Computed values

Compound, Method, Remark, net atomic charge of Ni in the product from Hirshfeld population analysis [e]
gas-phase oxidative addition of PH3 to Ni(CO)3 to form NiH(PH2)(CO)3, ωB97X-D3(BJ), "a species has a lower, rearranged form", -0.04